{"compound": "LaZn2As2", "system": "(10-11) slab, thickness ≈ 10 Å, indices referred to the ordered cell, Mg substituted for the outermost Zn", "method": "DFT (PBEsol)", "work function Φ [eV]": 2.88}
{"compound": "tetragonal Fe3Co5", "space_group": "P4mm", "system": "Cr(Fe) defect (site 1 of 3), on 1 of 12 sublattice sites", "method": "r2SCAN meta-GGA", "density of states within about 0.4 eV of the Fermi energy [states/eV per atom]": 0.681, "spin polarization near EF [%]": -51.89, "total spin moment ms of the cell [μ_B]": 71.39, "maximum site-projected spin moment [μ_B]": 3.055}
{"compound": "rhombohedral Pt2CuIn4", "space_group": "R-3m", "system": "(10-11) surface, d_slab = 7.4 Å", "method": "r2SCAN+SOC", "remark": "doubtful: it includes the strain energy of another functional's geometry", "surface formation energy [J m⁻²]": 0.82}
{"compound": "Ba2ScPd4Sn3", "space_group": "P-4m2", "system": "neutral Sc-on-Pd antisite (site 3 of 3), 30-atom cell", "method": "r2SCAN meta-GGA", "mean outward relaxation of the nearest neighbours around the defect [Å]": 0.152, "maximum change in position of a host atom [Å]": 0.427}
{"compound": "trigonal MnMo5Ru2C4N4", "space_group": "P-3m1", "system": "dopants far apart", "method": "AM05", "density of states within about 0.4 eV of the Fermi energy [states/eV per atom]": 0.589}
{"compound": "cubic MgZrNi2", "space_group": "Fm-3m", "system": "(110) surface, d_slab = 6.6 Å", "method": "DFT (PBEsol)", "work function Φ [eV]": 3.99}
{"compound": "monoclinic Hf4Ti2Al3C3", "space_group": "C2/c", "system": "B(C) defect (site 2 of 2), on 1 of 6 sublattice sites", "method": "HSE06 hybrid DFT", "density of states within about 0.4 eV of the Fermi energy [states/eV per atom]": 0.299}
{"compound": "Ti6Ni7Al16", "space_group": "Fm-3m", "system": "Ge substituting for Al (12-fold site), 1 in 16", "method": "HSE06 hybrid DFT", "density of states within about 0.4 eV of the Fermi energy [states/eV per atom]": 0.255}
{"compound": "trigonal ThPbBr6", "space_group": "P-31c", "method": "r2SCAN meta-GGA", "directionally averaged hole effective mass (harmonic mean) [m0]": 0.674, "ω_max(Γ) of the simulation cell [cm⁻¹]": 206.5}
{"compound": "monoclinic BaIrO3", "space_group": "C2/m", "system": "Sn(Ir) defect (site 2 of 4), on 1 of 6 sublattice sites", "method": "r2SCAN meta-GGA", "density of states within about 0.4 eV of the Fermi energy [states/eV per atom]": 0.326, "spin polarization near EF [%]": -38.49, "total spin moment ms of the cell [μ_B]": 2.999, "maximum site-projected spin moment [μ_B]": 0.435}
{"compound": "monoclinic In3Ga2AlP6", "space_group": "Pm", "system": "V(P)× defect (site 1 of 6), calculated in a cell of 24 atoms", "method": "DFT-LDA", "remark": "doubtful: the moment doesn't fit the electron count, so bands are partly filled on this k-mesh", "total spin moment ms of the cell [μ_B]": 0.555, "maximum site-projected spin moment [μ_B]": 0.127}
{"compound": "orthorhombic Ti6Ru5Ir", "space_group": "Immm", "system": "Hf(Ti) defect (next to 2 Ir and 6 Ru), on 1 of 12 sublattice sites", "method": "r2SCAN meta-GGA", "substitution energy [eV]": 0.25}
{"compound": "tetragonal Ga2Al", "space_group": "P4/mmm", "method": "PET-MAD-S 1.6 (machine-learned potential)", "cell volume per atom [Å³ per atom]": 17.9}
{"compound": "YCu4Ga", "space_group": "Cmmm", "system": "neutral Cu vacancy (6-fold site), 36-atom cell, from the pure elements", "method": "DFT (PBEsol)", "defect formation enthalpy ΔHf [eV]": 1.00}
{"compound": "trigonal BaYP2O8", "space_group": "P-3m1", "method": "r2SCAN meta-GGA", "lattice parameter along the a axis [Å]": 5.385, "unit-cell parameter c [Å]": 7.662}
{"compound": "orthorhombic La3YSi4", "space_group": "Amm2", "method": "MACE-MPA-0 (machine-learned potential)", "incompressibility [GPa]": 64}
{"compound": "trigonal Ag2CrO2", "space_group": "P-3m1", "system": "(10-10) surface, d_slab = 10.1 Å", "method": "DFT (PBEsol)", "work function Φ [eV]": 4.50}
{"compound": "tetragonal B2CS", "space_group": "I-42d", "system": "(110) surface, d_slab = 10.2 Å", "method": "r2SCAN+rVV10", "electron affinity (EA) [eV]": 4.38}
{"compound": "hexagonal VCo3Ni3", "space_group": "P6_3/m", "method": "DFT (PBEsol)", "remark": "without LO-TO splitting", "highest Γ-point phonon frequency [cm⁻¹]": 309}
{"compound": "tetragonal Ni5Zn2As", "space_group": "I4/mmm", "system": "(100) surface, d_slab = 9.0 Å", "method": "rMS-RPBEl", "work function Φ [eV]": 4.50}
{"compound": "cubic Mn2VSi", "space_group": "F-43m", "method": "r2SCAN meta-GGA", "density of states within about 0.4 eV of the Fermi energy [states/eV per atom]": 0.574, "spin polarization near EF [%]": 26.37, "maximum site-projected spin moment [μ_B]": 3.060}
{"compound": "A15 Nb3Al", "space_group": "Pm-3n", "system": "Re substituting for Nb, 1 in 24", "method": "GAM", "substitution energy [eV]": -0.19}
{"compound": "monoclinic Sc6GeS5", "space_group": "C2/m", "system": "(010) surface, d_slab = 5.5 Å", "method": "r2SCAN+SOC", "density of states within about 0.2 eV of the Fermi energy [states/eV per atom]": 0.383}
{"compound": "trigonal TlCdSbBr6", "space_group": "P312", "system": "(11-20) surface, d_slab = 14.3 Å", "method": "HLE16", "electron affinity (EA) [eV]": 4.91}